Simulation summary

Crystal & Space group & Functional & Epitaxial strain on Ge(001) (best simple match) [%] \\
\hline
AlOF & Pnma, orthorhombic & r2SCAN & 10.8 \\